DFT results

Crystal; Space group; Method; Remark; Formation energy [eV per atom]; measured
monoclinic Sc2S3; C2/c; DFT (PBEsol); -; -1.97; Sc2S3 (Fddd): formation enthalpy -1171.5 kJ/mol, or -2.4284 eV/atom (298 K)
Y3Rh2In; P4/mmm; r2SCAN+SOC; -; -0.81; -
BaFe2O6; P-31m; LAK; not the ground state; -1.76; -
RbLiTiF6; P312; PET-MAD-S 1.6 (machine-learned potential); -; -3.54; -
rhombohedral PbSb2SnO6; R3; r2SCAN meta-GGA; -; -1.37; -
trigonal Th2NPO; P3m1; DFT-LDA; -; -2.56; -
Y2Ir2Ag; Immm; PET-OMat-S (machine-learned potential); -; -0.65; -
Cr3PtN; Pm-3m; TPSS; "not the ground state; doubtful"; -0.27; -
tetragonal Ga7NAs6; I-4m2; r2SCAN meta-GGA; -; -0.35; -
orthorhombic MgZn2S3; Cmc21; optB88-vdW; doubtful: it includes the strain energy of another functional's geometry; -1.18; -
tetragonal Ag2GaBSe4; I-4; PET-OMAD-S (machine-learned potential); -; -0.24; -
trigonal Hf3SSe5; P31m; MS1; doubtful: it includes the strain energy of another functional's geometry; -1.41; -
Zn3Se2Te; Imm2; DFT-LDA; -; -0.56; -
MgMn2HgTe4; Pm; r2SCAN meta-GGA; not the ground state; -0.59; -
orthorhombic ordered Pd3In1.5Ga0.5Hf; Cmmm; HSE06 hybrid DFT; -; -0.80; -
tetragonal BaAg2GaGe; I-4m2; DFT (PBEsol); -; -0.26; -